First-principles data

Calculations on Ga7RhTi8O28 (space group P1) with r2SCAN yield a modulus of rigidity of 27 GPa and an elastic modulus of 74 GPa.
With r²SCAN+rVV10, we obtain for tetragonal K2MgSiTe2Se2 (space group P-42_1m) a bulk modulus K of 24 GPa.